Simulation summary

Task: estimate the scalar-relativistic r2SCAN result for a neutral Os atom interacting with a neutral Tl atom in vacuum (lowest-energy spin-unrestricted solution found).
Answer: 2M_S at R = 0.5 Å 1, 2M_S at R = 0.6 Å 1, 2M_S at R = 0.7 Å 1, 2M_S at R = 0.8 Å 1, 2M_S at R = 0.9 Å 1 and 2M_S at R = 1 Å 1

Task: estimate the HSE06 result for a Co-for-Hf substitution in hafnium zirconate [No. 7] (polar orthorhombic phase, Hf and Zr in alternate (001) planes, charge -1, spin 2, about C1 symmetry, nucleus: O with 1 Hf at 2.10 Å, 2 Zr at 2.11 to 2.23 Å and 1 Co at 2.22 Å, 2.22 Å from the atom with the most spin).
Answer: p-orbital spin population in the atom's PAW sphere 0.067 electrons

Q: What does HSE06 + one-dimensional multiphonon theory give for an O–H defect pair (O_N–H_i) in aluminium nitride (total spin moment of 0 μB in the +2 charge state and 1 μB in the +1 charge state, with a metastable structure in the +2 charge state) (remark: one charge is never the lowest (negative U); the pair isn't bound at some charges; the carrier changes its orbital on the way; one vibration describes it poorly; from an extrapolated curve; near or past the s-wave limit, so it only shows fast capture; such values missed their lab check badly, and real capture can be far faster)?
A: The σn(T = 300 K) for direct multiphonon capture of an electron at a defect of charge +2 is 1.3e-13 cm², the σn(T = 150 K) for direct multiphonon capture of an electron at a defect of charge +2 is 2.6e-13 cm², the σn(T = 450 K) for direct multiphonon capture of an electron at a defect of charge +2 is 8.5e-14 cm², the nonradiative electron capture coefficient at 300 K, direct multiphonon emission, for a center initially in charge state +2 is 2.7e-06 cm³/s and the Ea of the electron capture cross section around 300 K, defect initially in charge state +2 is -0.03 eV.

Task: estimate the TASK on r2SCAN geometries result for InGaZnO4 (R3m) doped with antimony to 4.9×10²⁰ atoms/cm³ (4% of the indium sites) (non-SOC calculation, crystal with distinct Ga and Zn layers, ordered array of charge-neutral dopants, undoped lattice constants from r2SCAN) (remark: not checked against measurements).
Answer: calculated average energy of the dopant-induced band in the gap above Ev 1.81 eV, calculated lower edge of the in-gap impurity band relative to the VBM 1.72 eV, calculated maximum energy of the in-gap impurity band (IB), referenced to Ev 1.83 eV, fractional occupation of the impurity band in the band gap 100 %, in-gap IB weight on Sb 32 % and combined contribution of the sites adjacent to the Sb dopant to the in-gap defect band 53 %

Task: estimate the HISS result for a S-for-O substitution in rutile stannic oxide [No. 136] (total spin moment of 0 μB in the +2 charge state and 1 μB in the +1 charge state, with a metastable structure in the +2 charge state) (remark: one charge is never the lowest (negative U); a lower electronic state was found; one vibration describes it poorly; such values missed their lab check).
Answer: electron–phonon coupling strength (Huang–Rhys factor) in charge state +2, from the geometry of charge state +1 42, energy of the effective phonon mode at charge +2, 1D configuration coordinate for the +2/+1 transition 65 meV and energy of the effective phonon mode at charge +1, 1D configuration coordinate for the +2/+1 transition 32 meV

Q: What does r²SCAN give for an O atom (bonded to 2 In and 2 Zn; 3.10 Å from the defect) at an O vacancy holding two H (charge 0; as two H on metals; the missing O was bonded to 3 In and 1 Zn; nearest metals In at 2.1 Å, In at 2.1 Å, Zn at 2.3 Å, In at 2.5 Å and Zn at 2.9 Å) in In-Ga-Zn oxide (amorphous, 3:1:1 metal atomic ratio) (remark: such values missed their lab check; a learned potential made the glass)?
A: The ¹⁷O NMR quadrupolar coupling parameter C_Q is -2.49 MHz and the EFG asymmetry parameter η is 0.78.

Task: estimate the r2SCAN+rVV10 on rescaled rev-vdW-DF2 geometries result for the Mo3Si(110) slab with one Rh atom substituted at the Mo site 2.4 Å below its Si-terminated surface (remark: the same calculation in rev-vdW-DF2 missed its lab check on pure metals).
Answer: reaction energy ΔE for host + Rh(s) → Rh-substituted host + Mo(s) 0.33 eV and impurity segregation energy, E(this site) − E(same site type 4.1 Å deep) -0.30 eV

Q: What does HSE06 on r2SCAN+rVV10 geometries give for magnesium-substituted zincblende AlN with a cation-site dopant fraction of 12.5% balanced by vacancies at 4.17% of the nitrogen positions (zero stress, one Al42Mg6N46 special quasirandom structure (SQS)) (remark: not checked against measurements)?
A: The valence-band-edge shift from the wurtzite phase, referenced to the anions is 0.00 eV and the ΔCBM vs. wurtzite, anion alignment is 0.26 eV.

Q: What does rev-vdW-DF2 give for an ordered monolayer of the carboxylic acid C7H6O2 (R-COOH → RCOO* + ½ H2, R = phenyl) on uncoated θ-TaN(0001) whose outermost layer is Ta (3.84 molecules per square nanometre, with 2 in the computational cell) (remark: not checked against measurements; the uncoated surface has a lower, rebuilt form; a carboxylate has bent over, and binds through its carbon too; a ring has leant over, and binds through its carbons)?
A: The grafting energy per molecule from the vapour onto the ungrafted surface (favourable when negative) is -3.65 eV and the area-normalized reaction energy with respect to the uncoated substrate and the vapor (negative values favorable) is -14.0 eV/nm².

Q: What does r²SCAN give for an O atom (bonded to 3 In and 1 Zn; 3.34 Å from the defect) at an O vacancy (charge +2; the missing O was bonded to 2 In and 1 Zn; nearest metals Zn at 2.2 Å, In at 2.3 Å, In at 2.4 Å, Zn at 2.7 Å and In at 3.0 Å) in In-Ga-Zn oxide (amorphous, 3:1:2 metal atomic ratio) (remark: such values missed their lab check; a learned potential made the glass; includes a lasting rearrangement of the glass)?
A: The ¹⁷O NMR quadrupolar coupling parameter C_Q is -2.37 MHz and the EFG asymmetry parameter η is 0.50.

Q: What does ωB97M-V//ωB97X-D3(BJ) give for the homogeneous gas-phase protolytic reaction between Sn(CH3)I3 and HI producing SnI4 and CH4 (remark: this method missed its lab check on activation energies)?
A: The 298 K activation enthalpy for the singlet channel measured from the separated-reactant asymptote is 148.3 kJ mol⁻¹.

Task: estimate the r2SCAN on r2SCAN+rVV10 geometries result for an isolated slab with 6 metal-atom layers built from bulk Fm-3m HfO2 in the (100) orientation (H2O coverage of 2 per 25 Å² on each side) (remark: not checked against measurements; the film left that phase as it relaxed, and what it became depends on the search; sensitive to the arrangement of H).
Answer: size of the vacuum-level shift from one face to the other 1.24 eV

Task: estimate the HSE06-D3(BJ)//r2SCAN+rVV10 with a ωB97M-V cluster correction result for the etch step (*C)3CF + F(g) → (*C)2CF2 + *C• (F• breaking the C-C back bond) on fully fluorine-covered diamond(111), a single F on each outermost C (0.88 nm² surface cell) (remark: not checked against measurements; its electronic state is in doubt).
Answer: reaction energy from the separated reactants to the product 4.87 eV

Q: What does HSE06 give for a Nb-for-Ga substitution in GaAl3P4 [No. 215] (chemically ordered alloy, elemental reservoirs (Δμi = 0 for all species)) (remark: a hybrid suits this metal reservoir poorly; not checked against measurements)?
A: The defect formation energy at mid-gap is 1.66 eV, the equilibrium charge state for a mid-gap Fermi level is 0.00 e, the formation energy E_f of the defect with charge +2 for a Fermi level at the top of the valence band is 0.48 eV, the formation energy E_f of the defect with charge +1 for a Fermi level at the top of the valence band is 0.75 eV and the formation energy E_f of the defect with charge 0 for a Fermi level at the top of the valence band is 1.66 eV.

Task: estimate the PW6B95-D3(BJ)//ωB97X-D3(BJ) result for the gas-phase protolysis Pt(CH3)2(cod) + HBr → Pt(CH3)(cod)Br + CH4 (cod: 1,5-cyclooctadiene) (remark: the same calculation in ωB97M-V missed its lab check on activation energies).
Answer: 298 K activation enthalpy for the singlet channel measured from the separated-reactant asymptote 25.4 kJ mol⁻¹

Task: estimate the r2SCAN on HSE06 geometries result for a Nb-for-Al substitution in α-aluminium oxide [No. 167] (charge +1, spin 1/2, about C1 symmetry, nucleus: Nb with 6 O at 1.90 to 2.09 Å, part of the defect and with the most spin) (remark: transition-metal guests' couplings missed their lab check; the orbital term is left out, and may be large; in a test radical the isotropic part was over 25% off the all-electron value).
Answer: axial part (A∥ − A_iso)/2 of the niobium-93 hyperfine tensor -103 MHz

Q: What does LAK ΔSCF on r2SCAN geometries give for an O atom (neighbours Zn at 1.89 Å (which has 4 O), Zn at 1.94 Å (4 O), Zn at 1.96 Å (3 O), Zn at 2.04 Å (5 O); 2.79 Å from the defect) at interstitial H (charge -1; as H on metal; nearest metals Zn at 1.7 Å, Zn at 1.7 Å, Zn at 2.9 Å, Zn at 3.1 Å and Zn at 3.2 Å) in amorphous In-Zn-O with In:Zn = 1:5 (remark: not checked against measurements; a learned potential made the glass; usually not the lowest form at this charge; without the cell's charged background, about 0.2 eV higher per unit of positive charge)?
A: The O 1s core-level shift (CLS) from the mean O binding energy in the pristine film is -0.32 eV.

Task: estimate the r2SCAN on r2SCAN+rVV10 geometries result for 2H-MoSe2 (P63/mmc) with Ti on 4.17% of the Mo sites (6.7×10²⁰ cm⁻³) (bulk layered crystal, periodic array of neutral dopants, at the undoped r2SCAN+rVV10 lattice) (remark: the same calculation in HSE06 missed its lab check).
Answer: change in conductivity effective mass on including SOC (pristine host, rigid-band model, same hole density) 1 %

Task: estimate the ωB97X-D3(BJ) result for the transition state of the gas-phase reaction Mo(cyclo[CH2CHCHCHCHCHCH])(CO)2 + Si(OH)(NH2)3 → MoH(cyclo[CH2CHCHCHCHCHCH])(OSi(NH2)3)(CO)2 (singlet path; second reactant: a molecular model of a silanol on nitride; surface modeled: silicon nitride).
Answer: r(C–H) for the extra bond linking the two reactants 1.76 Å and Mayer bond order of the additional C–H bond between the two reactants 0.15

Q: What does ωB97M-V/SMD//B3LYP-D4 give for the first intermediate in the aqueous cleavage of the Ge-Ge bond of Ge(OH)3-GeH3 (a cluster model of germanium) by water (helped by NH3) (3 further explicit waters, etchant at 1 mol/L, associative path; at this point: adduct)?
A: The Ge–Ge(leaving group) Wiberg bond index is 0.88, the IAO charge on the central Ge atom is 1.34 e and the IAO atomic charge on the departing Ge atom is 0.20 e.

Task: estimate the r2SCAN+rVV10//rev-vdW-DF2 result for adsorbed Ir(CH2CHCH2) on Ir(100) (remark: the same calculation in rev-vdW-DF2 missed its lab check).
Answer: formation energy with Ir(s), CH4(g) and H2(g) as reference states 2.22 eV

Q: What does HSE06 on r2SCAN geometries give for a Ga atom (bonded to 4 O; 3.29 Å from the defect) at an O vacancy (charge 0; the missing O was bonded to 3 Ga; nearest metals Ga at 1.5 Å, Ga at 1.7 Å, Ga at 2.5 Å, Ga at 3.3 Å and Ga at 3.5 Å) in In-Ga-Zn oxide (amorphous, 1:4:1 metal atomic ratio) (remark: such values missed their lab check; a learned potential made the glass)?
A: The C_Q (e²qQ/h) of ⁷¹Ga is 24.9 MHz.

Q: What does PBEsol give for single layer Si2SeTe of SnS type (upper: Si and Se, lower: Si and Te) (PE phase, fully optimized cell) (remark: not checked against measurements; the gap closes away from the polar form, so it's sensitive to the k-mesh; the gap closes, so it's sensitive to the k-mesh)?
A: The energy difference ΔE relative to the polar phase is 51.76 meV per 4-atom cell.

Q: What does r2SCAN+rVV10 give for the etch step (*O)2Si(CH3)2 + H2O(g) → (*O)2Si(CH3)(OH) + CH4(g) (H2O replacing CH3) on a-SiO2 with Si-CH3 species at an areal density of 4.1 nm⁻² (at the silicon atom that originally has 1.64 and 1.65 Å Si-O bonds and 1.84 and 1.85 Å Si-C bonds, losing the 1.85 Å bond, 1.45 nm² per cell) (remark: this method missed its lab check on barriers; may include the release of crowding strain; one patch of a glass that a learned potential made; one site of one small amorphous model)?
A: The activation barrier relative to the adsorbed reactants is 2.24 eV.

Task: estimate the HSE06 result for a Mg-for-Sb substitution in BiSbTe3 [No. 10] (alloy with ordered site occupancies).
Answer: shortest Mg–Te bond length, q = -1 2.93 Å and off-center distance of the Mg dopant, charge state -1 0.04 Å

Task: estimate the HSE06 on r2SCAN geometries result for an O atom (bonded to 1 Ga and 3 Zn; 3.94 Å from the defect) at interstitial H (charge -1; as a hydroxyl; nearest metals Zn at 2.5 Å, Zn at 2.5 Å, Zn at 2.8 Å, Zn at 2.9 Å and Ga at 3.0 Å) in amorphous Ga-Zn-O with Ga:Zn = 1:5 (remark: such values missed their lab check; a learned potential made the glass; metals trap two of the electrons, and in HSE06 such forms are almost never as stable as charge +1; includes a lasting rearrangement of the glass).
Answer: ¹⁷O NMR quadrupolar coupling parameter C_Q 2.50 MHz

Q: What does r²SCAN give for an O atom (neighbours Zn at 1.91 Å (which has 3 O), Zn at 1.98 Å (4 O), Zn at 2.10 Å (4 O), In at 2.36 Å (5 O); 2.61 Å from the defect) at an O vacancy (charge 0; the missing O was bonded to 2 In and 2 Zn; nearest metals Zn at 1.8 Å, In at 2.2 Å, In at 2.2 Å, Zn at 2.4 Å and Zn at 3.1 Å) in amorphous In-Zn oxide (In:Zn = 1:3) (remark: such values missed their lab check; a learned potential made the glass; it may ionize in a larger cell)?
A: The ¹⁷O NMR quadrupolar coupling parameter C_Q is -2.07 MHz and the EFG asymmetry parameter η is 0.57.

Task: estimate the LAK on r2SCAN geometries result for GaN (P63mc) with Al on 2.78% of the Ga sites (1.2×10²¹ cm⁻³) (periodic array of neutral dopants, at the undoped r2SCAN lattice, no spin-orbit coupling) (remark: not checked against measurements).
Answer: calculated host bandgap before doping 2.704 eV and calculated gap between occupied and unoccupied bands of the doped supercell at the sampled k-points 2.748 eV

Q: What does HSE06 give for extra O atom at an interstitial site near the amorphous Al2O3/amorphous In3GaZn2O8 interface (2.7 Å into the amorphous In3GaZn2O8 from interface 1, bonded to 1 In + 1 O + 1 Zn at charge +1, bonded to 2 Ga + 1 In at charge -2) (remark: one site in one model; a metastable level; the glass itself may hold the carrier; not converged with the cell's size; this method missed its lab check; includes rebonding)?
A: The ε_vert(-1→-2) − E_VBM(a-In3GaZn2O8) is 2.88 eV, the Franck-Condon shift in the final state of the -1 → -2 charge transition is 1.93 eV and the ΔQ (-1/-2) is 14.7 amu^½ Å.

Q: What does rev-vdW-DF2 on r2SCAN+rVV10 geometries give for the reaction Zn-O + H2 → Zn-H + H-O of one molecule with one Zn-O bond in Zn2SiO4 with an amorphous structure (at one 3.4 Å bond chosen for a low-lying TS, where the attacked Zn has 3 O neighbors and the leaving O has 1 Si and 1 Zn, at 107° and 120° to the bond) (remark: barely checked against measurements; a learned potential made the glass; other bonds change too; probably about 0.2 eV too low, to judge by coupled cluster on molecules; the search is unsure in glasses with a metal; reducing the cations instead may be far more favourable; the attacked bond doesn't fully break)?
A: The activation energy relative to the molecule's lowest-energy state next to the bond is 0.10 eV.

Task: estimate the BEEF-vdW on rev-vdW-DF2 geometries result for an ordered monolayer of the carboxylic acid C11H5F17O2 (R-COOH → RCOO* + ½ H2, R = 1H,1H,2H,2H-perfluorodecyl) on (111) face of bare nickel (3.21 molecules per square nanometre, with 1 in the computational cell) (remark: this kind of calculation missed its lab check; such changes were mostly too negative).
Answer: overlayer-induced change in work function ΔW 0.72 eV

Task: estimate the LC-ωPBE-D3(BJ)/SMD//B3LYP-D4 with no outer waters and a literature proton hydration energy result for the aqueous equilibrium [Hg(C3H4N2)(H2O)5]²⁺ ⇌ [Hg(C3H4N2)(OH)(H2O)]⁺ + 3 H2O + H⁺ (ligand, in any protonation state: imidazole) (remark: the same calculation in ωB97M-V/SMD missed its lab check; the method's mean absolute error on like measurements is 4.1 log units).
Answer: ionisation constant pKa at 25 °C -5.3